Q: What does PBEsol on r²SCAN+rVV10 geometries give for a vacuum-separated HfO2 (001) slab containing 6 cation planes and constructed from the non-centrosymmetric orthorhombic structure (space group Pca2_1) (polarization along c, per 26 Å² cell: 4 H2O on each side, 1 H⁺ removed from the positive side and added to the negative side) (remark: not checked against measurements; rough, as the bare film leaves this phase)?
A: The H2O uptake energy per cell with respect to the clean slab (negative values favor uptake) is -8.600 eV.